DFT results

gaseous NiH(iPr-amd), name: (N,N'-diisopropylacetamidinato)hydridonickel by B2GP-PLYP-D3(BJ)//ωB97X-D3(BJ) (remark: the singlet is spin-contaminated, so the true gap may differ much) => singlet–triplet electronic energy gap (E_S − E_T) 0.41 eV